DFT results

With DFT-r2SCAN, we obtain for O₈SiSn₃ in Immm, orthorhombic a CBM effective mass of 0.24 m_e.